Computed values

When bcc W(100) with an ordered adlayer of one O atom per primitive surface cell (primitive surface cell) is calculated with LAK + Boltzmann transport (remark: the same calculation in r2SCAN missed its lab check; the bare face reconstructs in a wider cell; the layer's order was imposed; the layer has no moiré or disorder to scatter from), the diffuseness 1 - p of electron scattering (share of drift momentum lost, 0 if specular) is 0.284 and the added resistivity times thickness per surface of a thick film is 6.50 μΩ cm nm. When hcp Ru(0001) with an ordered adlayer of one H atom per primitive surface cell (primitive surface cell) is calculated with LAK + Boltzmann transport (remark: the same calculation in r2SCAN missed its lab check; the layer's order was imposed; the layer has no moiré or disorder to scatter from), the diffuseness 1 - p of electron scattering (share of drift momentum lost, 0 if specular) is 0.018 and the added resistivity times thickness per surface of a thick film is 0.13 μΩ cm nm. When Si-terminated fluorite CoSi2(111) with one adsorbed Si atom per cell (cut with its top layer 0.77 Å above the next (Co) layer, 147 Å² surface cell) is calculated with PBEsol + Boltzmann transport (remark: the same calculation in r2SCAN missed its lab check on pure metals), the diffuseness 1 - p of electron scattering (share of drift momentum lost, 0 if specular) is 0.497, the added resistivity times thickness per surface of a thick film is 9.23 μΩ cm nm, the diffuse-scattering cross-section per defect is 23.8 Å² and the rise in resistivity times thickness over the clean surface's, scaled to one defect per nm² is 4.43 μΩ cm nm. When atomically smooth, adsorbate-free RhSi(010) with the MnP structure (142 Å² surface cell) is calculated with PBEsol + Boltzmann transport (remark: the same calculation in r2SCAN missed its lab check on pure metals), the diffuseness 1 - p of electron scattering (share of drift momentum lost, 0 if specular) is 0.733, the added resistivity times thickness per surface of a thick film (averaged over current directions) is 140.39 μΩ cm nm, the added resistivity times thickness per surface of a thick film (current along [100]) is 231.51 μΩ cm nm, the added resistivity times thickness per surface of a thick film (current along [001]) is 49.28 μΩ cm nm, the diffuseness 1 - p of electron scattering (share of drift momentum lost, 0 if specular) (before relaxation) is 0.818 and the added resistivity times thickness per surface of a thick film (if it were fully diffuse) is 191.62 μΩ cm nm. We ran PBEsol + Boltzmann transport on CsCl-type RuAl(110) with an ordered adlayer of one O atom per primitive surface cell (primitive surface cell) (remark: the same calculation in r2SCAN missed its lab check on pure metals; the layer's order was imposed; the layer has no moiré or disorder to scatter from) and found that its diffuseness 1 - p of electron scattering (share of drift momentum lost, 0 if specular) is 0.478, its added resistivity times thickness per surface of a thick film (averaged over current directions) is 5.20 μΩ cm nm, its added resistivity times thickness per surface of a thick film (current along [001]) is 0.57 μΩ cm nm and its added resistivity times thickness per surface of a thick film (current along [1-10]) is 9.83 μΩ cm nm. When fcc Cu(111) with 5.6 N atoms per nm², deposited at random and annealed (mean of 2 samples, 89 Å² surface cell) is calculated with LAK + Boltzmann transport (remark: the same calculation in r2SCAN missed its lab check; some of the deposited atoms didn't stay), the diffuseness 1 - p of electron scattering (share of drift momentum lost, 0 if specular) is 0.862 and the added resistivity times thickness per surface of a thick film is 10.12 μΩ cm nm. We ran r2SCAN + Boltzmann transport on Al-terminated θ-CuAl2(110) with 4.3 O atoms per nm², deposited at random and annealed (mean of 2 samples, cut with its top layer 1.35 Å above the next (Al) layer, termination variant 1, 163 Å² surface cell) (remark: this method missed its lab check on pure metals) and found that its diffuseness 1 - p of electron scattering (share of drift momentum lost, 0 if specular) is 0.863, its added resistivity times thickness per surface of a thick film (averaged over current directions) is 11.30 μΩ cm nm, its added resistivity times thickness per surface of a thick film (current along [001]) is 10.37 μΩ cm nm and its added resistivity times thickness per surface of a thick film (current along [1-10]) is 12.23 μΩ cm nm. We ran r2SCAN + Boltzmann transport on hydrogen adsorption system on bcc molybdenum (111) with one adsorbed atom per cell (155 Å² surface cell) (remark: this method missed its lab check) and found that its diffuseness 1 - p of electron scattering (share of drift momentum lost, 0 if specular) is 0.946, its added resistivity times thickness per surface of a thick film is 10.93 μΩ cm nm, its diffuse-scattering cross-section per defect is -1.6 Å² and its rise in resistivity times thickness over the clean surface's, scaled to one defect per nm² is -0.18 μΩ cm nm. When F-adsorbed fcc Rh(111), 1 F atom per simulation cell (100 Å² surface cell) is calculated with PBEsol + Boltzmann transport (remark: the same calculation in r2SCAN missed its lab check), the diffuseness 1 - p of electron scattering (share of drift momentum lost, 0 if specular) is 0.743, the added resistivity times thickness per surface of a thick film is 3.88 μΩ cm nm, the diffuse-scattering cross-section per defect is 12.1 Å² and the rise in resistivity times thickness over the clean surface's, scaled to one defect per nm² is 0.63 μΩ cm nm. When P21/m AuAl(010) roughened by a half-monolayer strip of its own atoms between two straight steps (steps about 12.7 Å apart, 160 Å² surface cell, cell with β = 92°) is calculated with PBEsol with spin–orbit coupling + Boltzmann transport (remark: the same calculation in r2SCAN missed its lab check on pure metals), the diffuseness 1 - p of electron scattering (share of drift momentum lost, 0 if specular) is 0.620, the added resistivity times thickness per surface of a thick film (averaged over current directions) is 12.99 μΩ cm nm, the added resistivity times thickness per surface of a thick film (current along [100], parallel to the steps) is 15.45 μΩ cm nm and the added resistivity times thickness per surface of a thick film (current perpendicular to [100], across the steps) is 10.49 μΩ cm nm. We ran LAK + Boltzmann transport on fcc Ir(100) capped with a thin melt-quenched TaN layer (layer of 44 atoms per nm², mean of 2 samples, 118 Å² surface cell) (remark: the same calculation in r2SCAN missed its lab check; a learned potential made the layer) and found that its diffuseness 1 - p of electron scattering (share of drift momentum lost, 0 if specular) is 0.746 and its added resistivity times thickness per surface of a thick film is 5.60 μΩ cm nm. We ran PBEsol + Boltzmann transport on D513 Ni2Al3(11-20) with one adsorbed H atom per cell (135 Å² surface cell) (remark: the same calculation in r2SCAN missed its lab check on pure metals) and found that its diffuseness 1 - p of electron scattering (share of drift momentum lost, 0 if specular) is 0.186, its added resistivity times thickness per surface of a thick film (averaged over current directions) is 5.17 μΩ cm nm, its added resistivity times thickness per surface of a thick film (current along [0001]) is 5.84 μΩ cm nm, its added resistivity times thickness per surface of a thick film (current along [1-100]) is 4.49 μΩ cm nm, its diffuse-scattering cross-section per defect is 10.2 Å² and its rise in resistivity times thickness over the clean surface's, scaled to one defect per nm² is 2.85 μΩ cm nm. When Al-terminated CsCl-type NiAl(100) with 3.8 O atoms per nm², deposited at random and annealed (mean of 2 samples, 131 Å² surface cell) is calculated with LAK + Boltzmann transport (remark: the same calculation in r2SCAN missed its lab check on pure metals), the diffuseness 1 - p of electron scattering (share of drift momentum lost, 0 if specular) is 0.782 and the added resistivity times thickness per surface of a thick film is 8.82 μΩ cm nm. We ran r2SCAN + Boltzmann transport on L10 TiAl(111) with 8.1 O atoms per nm², deposited at random and annealed (mean of 2 samples, 111 Å² surface cell) (remark: this method missed its lab check on pure metals) and found that its diffuseness 1 - p of electron scattering (share of drift momentum lost, 0 if specular) is 0.837, its added resistivity times thickness per surface of a thick film (averaged over current directions) is 15.27 μΩ cm nm, its added resistivity times thickness per surface of a thick film (current along [1-10]) is 11.35 μΩ cm nm and its added resistivity times thickness per surface of a thick film (current along [11-2]) is 19.19 μΩ cm nm. When C54 TiSi2(001) under a thin melt-quenched SiOCH layer (layer of 53 atoms per nm², mean of 2 samples, 157 Å² surface cell, with a the shortest axis and c the longest) is calculated with LAK + Boltzmann transport (remark: the same calculation in r2SCAN missed its lab check on pure metals; a learned potential made the layer; the bare face reconstructs in this cell), the diffuseness 1 - p of electron scattering (share of drift momentum lost, 0 if specular) is 0.788, the added resistivity times thickness per surface of a thick film (averaged over current directions) is 12.90 μΩ cm nm, the added resistivity times thickness per surface of a thick film (current along [100]) is 14.12 μΩ cm nm and the added resistivity times thickness per surface of a thick film (current along [010]) is 11.66 μΩ cm nm. When Cl-adsorbed fcc Ir(110), 1 Cl atom per simulation cell (125 Å² surface cell) is calculated with r2SCAN + Boltzmann transport (remark: this method missed its lab check), the diffuseness 1 - p of electron scattering (share of drift momentum lost, 0 if specular) is 0.555, the added resistivity times thickness per surface of a thick film (averaged over current directions) is 3.88 μΩ cm nm, the added resistivity times thickness per surface of a thick film (current along [1-10]) is 2.86 μΩ cm nm, the added resistivity times thickness per surface of a thick film (current along [001]) is 4.89 μΩ cm nm, the diffuse-scattering cross-section per defect is 9.8 Å² and the rise in resistivity times thickness over the clean surface's, scaled to one defect per nm² is 0.68 μΩ cm nm. We ran r2SCAN + Boltzmann transport on Si-terminated C54 TiSi2(010) with a flat, clean surface (cut with its top layer 0.72 Å above the next (Ti) layer, 163 Å² surface cell, with a the shortest axis and c the longest) (remark: this method missed its lab check on pure metals; the bare face reconstructs in this cell) and found that its diffuseness 1 - p of electron scattering (share of drift momentum lost, 0 if specular) is 0.432, its added resistivity times thickness per surface of a thick film (averaged over current directions) is 8.36 μΩ cm nm, its added resistivity times thickness per surface of a thick film (current along [100]) is 4.61 μΩ cm nm, its added resistivity times thickness per surface of a thick film (current along [001]) is 12.22 μΩ cm nm, its diffuseness 1 - p of electron scattering (share of drift momentum lost, 0 if specular) (before relaxation) is 0.172 and its added resistivity times thickness per surface of a thick film (if it were fully diffuse) is 19.35 μΩ cm nm. When CsCl-type RhAl(110) with a flat, clean surface (primitive surface cell) is calculated with r2SCAN + Boltzmann transport (remark: this method missed its lab check on pure metals), the diffuseness 1 - p of electron scattering (share of drift momentum lost, 0 if specular) is 0.102, the added resistivity times thickness per surface of a thick film (averaged over current directions) is 2.88 μΩ cm nm, the added resistivity times thickness per surface of a thick film (current along [001]) is 1.75 μΩ cm nm, the added resistivity times thickness per surface of a thick film (current along [1-10]) is 4.01 μΩ cm nm, the diffuseness 1 - p of electron scattering (share of drift momentum lost, 0 if specular) (before relaxation) is 0.093 and the added resistivity times thickness per surface of a thick film (if it were fully diffuse) is 28.30 μΩ cm nm. When Al/Sc-terminated L12 Al3Sc(210) with a flat, clean surface (primitive surface cell) is calculated with r2SCAN + Boltzmann transport (remark: this method missed its lab check on pure metals), the diffuseness 1 - p of electron scattering (share of drift momentum lost, 0 if specular) is 0.634, the added resistivity times thickness per surface of a thick film (averaged over current directions) is 16.21 μΩ cm nm, the added resistivity times thickness per surface of a thick film (current along [001]) is 13.34 μΩ cm nm, the added resistivity times thickness per surface of a thick film (current along [1-20]) is 19.12 μΩ cm nm, the diffuseness 1 - p of electron scattering (share of drift momentum lost, 0 if specular) (before relaxation) is 0.634 and the added resistivity times thickness per surface of a thick film (if it were fully diffuse) is 25.58 μΩ cm nm. We ran PBEsol with spin–orbit coupling + Boltzmann transport on fcc Ir(100) capped with a thin melt-quenched SiO$_{2}$ layer (layer of 38 atoms per nm², mean of 2 samples, 118 Å² surface cell) (remark: the same calculation in r2SCAN missed its lab check; a learned potential made the layer) and found that its diffuseness 1 - p of electron scattering (share of drift momentum lost, 0 if specular) is 0.722 and its added resistivity times thickness per surface of a thick film is 5.55 μΩ cm nm. When hcp Ru(10-10) under a thin melt-quenched RuO2 layer (layer of 42 atoms per nm², mean of 2 samples, cut with its top layer 0.78 Å above the next, 92 Å² surface cell) is calculated with PBEsol + Boltzmann transport (remark: the same calculation in r2SCAN missed its lab check; a learned potential made the layer), the diffuseness 1 - p of electron scattering (share of drift momentum lost, 0 if specular) is 0.780, the added resistivity times thickness per surface of a thick film (averaged over current directions) is 5.29 μΩ cm nm, the added resistivity times thickness per surface of a thick film (current along [1-210]) is 7.19 μΩ cm nm and the added resistivity times thickness per surface of a thick film (current along [0001]) is 3.40 μΩ cm nm. We ran PBEsol + Boltzmann transport on P-3m1 Pt2Al3(01-12) under a thin melt-quenched TiN layer (layer of 44 atoms per nm², mean of 2 samples, 151 Å² surface cell) (remark: the same calculation in r2SCAN missed its lab check on pure metals; a learned potential made the layer; so thin a layer can crystallize, which makes the result depend on the cell) and found that its diffuseness 1 - p of electron scattering (share of drift momentum lost, 0 if specular) is 0.854, its added resistivity times thickness per surface of a thick film (averaged over current directions) is 24.42 μΩ cm nm, its added resistivity times thickness per surface of a thick film (current along [2-1-10]) is 18.86 μΩ cm nm and its added resistivity times thickness per surface of a thick film (current along [01-1-1]) is 30.00 μΩ cm nm. We ran r2SCAN + Boltzmann transport on fcc Cu(110) capped with a thin melt-quenched SiC layer (layer of 44 atoms per nm², mean of 2 samples, 108 Å² surface cell) (remark: this method missed its lab check; a learned potential made the layer) and found that its diffuseness 1 - p of electron scattering (share of drift momentum lost, 0 if specular) is 0.983, its added resistivity times thickness per surface of a thick film (averaged over current directions) is 12.92 μΩ cm nm, its added resistivity times thickness per surface of a thick film (current along [1-10]) is 13.42 μΩ cm nm and its added resistivity times thickness per surface of a thick film (current along [001]) is 12.43 μΩ cm nm. When Os$_{2}$Al$_{3}$-type Ru$_{2}$Al$_{3}$(110) surface with an annealed, randomly deposited O coverage of 16.1 nm⁻² (mean of 2 samples, 155 Å² surface cell) is calculated with r2SCAN + Boltzmann transport (remark: this method missed its lab check on pure metals; a lower electronic state was found but not used), the diffuseness 1 - p of electron scattering (share of drift momentum lost, 0 if specular) is 0.843, the added resistivity times thickness per surface of a thick film (averaged over current directions) is 42.96 μΩ cm nm, the added resistivity times thickness per surface of a thick film (current along [1-10]) is 27.66 μΩ cm nm and the added resistivity times thickness per surface of a thick film (current along [001]) is 58.25 μΩ cm nm. When Al-terminated C2/m CuAl(001) with one adsorbed H atom per cell (cut with its top layer 0.22 Å above the next (Al) layer, termination variant 1, 146 Å² surface cell, cell with β = 125°) is calculated with r2SCAN + Boltzmann transport (remark: this method missed its lab check on pure metals; the bare face reconstructs in this cell; includes a change of the whole surface's reconstruction), the diffuseness 1 - p of electron scattering (share of drift momentum lost, 0 if specular) is 0.598, the added resistivity times thickness per surface of a thick film (averaged over current directions) is 14.03 μΩ cm nm, the added resistivity times thickness per surface of a thick film (current along [010]) is 10.13 μΩ cm nm, the added resistivity times thickness per surface of a thick film (current along [100]) is 17.91 μΩ cm nm, the diffuse-scattering cross-section per defect is 4.5 Å² and the rise in resistivity times thickness over the clean surface's, scaled to one defect per nm² is 1.05 μΩ cm nm. We ran LAK + Boltzmann transport on Y-terminated D019 Al3Y(10-10) with a flat, clean surface (cut with its top layer 0.24 Å above the next (Al) layer, primitive surface cell) (remark: the same calculation in r2SCAN missed its lab check on pure metals) and found that its diffuseness 1 - p of electron scattering (share of drift momentum lost, 0 if specular) is 0.177, its added resistivity times thickness per surface of a thick film (averaged over current directions) is 4.96 μΩ cm nm, its added resistivity times thickness per surface of a thick film (current along [0001]) is 1.72 μΩ cm nm, its added resistivity times thickness per surface of a thick film (current along [1-210]) is 8.21 μΩ cm nm, its diffuseness 1 - p of electron scattering (share of drift momentum lost, 0 if specular) (before relaxation) is 0.192 and its added resistivity times thickness per surface of a thick film (if it were fully diffuse) is 28.05 μΩ cm nm. We ran PBEsol + Boltzmann transport on thin melt-quenched Si$_{3}$N$_{4}$ liner on bcc Mo(211) (layer of 48 atoms per nm², mean of 2 samples, 146 Å² surface cell) (remark: the same calculation in r2SCAN missed its lab check; a learned potential made the layer) and found that its diffuseness 1 - p of electron scattering (share of drift momentum lost, 0 if specular) is 0.754, its added resistivity times thickness per surface of a thick film (averaged over current directions) is 8.40 μΩ cm nm, its added resistivity times thickness per surface of a thick film (current along [1-1-1]) is 7.44 μΩ cm nm and its added resistivity times thickness per surface of a thick film (current along [01-1]) is 9.36 μΩ cm nm. When OsAl(110) substrate with the CsCl-type structure and a thin melt-quenched Al$_{2}$O$_{3}$ coating (layer of 49 atoms per nm², mean of 2 samples, 102 Å² surface cell) is calculated with LAK + Boltzmann transport (remark: the same calculation in r2SCAN missed its lab check on pure metals; a learned potential made the layer; the bare face reconstructs in this cell), the diffuseness 1 - p of electron scattering (share of drift momentum lost, 0 if specular) is 0.744, the added resistivity times thickness per surface of a thick film (averaged over current directions) is 8.24 μΩ cm nm, the added resistivity times thickness per surface of a thick film (current along [001]) is 4.65 μΩ cm nm and the added resistivity times thickness per surface of a thick film (current along [1-10]) is 11.83 μΩ cm nm. We ran PBEsol + Boltzmann transport on fcc Al(111) with surface roughness modeled by 0.75 monolayer of extra Al atoms at randomly chosen lattice positions (mean of 2 samples, 111 Å² surface cell) (remark: the same calculation in r2SCAN missed its lab check) and found that its diffuseness 1 - p of electron scattering (share of drift momentum lost, 0 if specular) is 0.878 and its added resistivity times thickness per surface of a thick film is 7.84 μΩ cm nm. When D513 Cu2Al3(11-20) with 7.8 O atoms per nm², deposited at random and annealed (mean of 2 samples, 142 Å² surface cell) is calculated with PBEsol + Boltzmann transport (remark: the same calculation in r2SCAN missed its lab check on pure metals; a wider cell would probably scatter more), the diffuseness 1 - p of electron scattering (share of drift momentum lost, 0 if specular) is 0.691, the added resistivity times thickness per surface of a thick film (averaged over current directions) is 18.60 μΩ cm nm, the added resistivity times thickness per surface of a thick film (current along [0001]) is 21.77 μΩ cm nm and the added resistivity times thickness per surface of a thick film (current along [1-100]) is 15.41 μΩ cm nm. We ran r2SCAN + Boltzmann transport on MnP-type PdSi(010) with one adsorbed O atom per cell (137 Å² surface cell) (remark: this method missed its lab check on pure metals) and found that its diffuseness 1 - p of electron scattering (share of drift momentum lost, 0 if specular) is 0.724, its added resistivity times thickness per surface of a thick film (averaged over current directions) is 16.65 μΩ cm nm, its added resistivity times thickness per surface of a thick film (current along [100]) is 13.79 μΩ cm nm, its added resistivity times thickness per surface of a thick film (current along [001]) is 19.50 μΩ cm nm, its diffuse-scattering cross-section per defect is 37.8 Å² and its rise in resistivity times thickness over the clean surface's, scaled to one defect per nm² is 8.70 μΩ cm nm. We ran PBEsol + Boltzmann transport on Pd/Si-terminated Fe2P-type Pd2Si(0001) with one adsorbed F atom per cell (cut with its top layer 1.75 Å above the next (Pd/Si) layer, termination variant 1, 145 Å² surface cell) (remark: the same calculation in r2SCAN missed its lab check on pure metals) and found that its diffuseness 1 - p of electron scattering (share of drift momentum lost, 0 if specular) is 0.182, its added resistivity times thickness per surface of a thick film is 9.45 μΩ cm nm, its diffuse-scattering cross-section per defect is 17.6 Å² and its rise in resistivity times thickness over the clean surface's, scaled to one defect per nm² is 9.09 μΩ cm nm.